First-principles data

amorphous phase of InGaZnO4 (270 K/ps quench), O atom (bonded to 2 Ga and 1 Zn; 3.31 Å from the defect) at interstitial H (charge -1; as H on metal; nearest metals Zn at 1.6 Å, Zn at 1.8 Å, In at 2.7 Å, Zn at 3.2 Å and Zn at 3.6 Å) by HSE06 on r2SCAN geometries (remark: such values missed their lab check; a learned potential made the glass; the structure isn't a minimum in HSE06; usually not the lowest form at this charge) → ¹⁷O quadrupolar coupling constant C_Q 4.99 MHz